Simulation summary

According to TASK on r2SCAN+rVV10 geometries, a short-circuited MoN(0001)/ZrO2(001)/MoN(0001) capacitor with a polar Pca2_1 film and N-terminated electrodes (MFM stack with abrupt interfaces, single-domain FE of 8 cation layers, NiAs-type MoN strained to the FE lattice, P counted from nonpolar cubic fluorite) (remark: the same calculation in HSE06 missed its lab check; the electrode is strained by up to 7.6%; an electrode reconstructed) has a hole Schottky barrier height with polarization pointing toward the interface of 1.24 eV.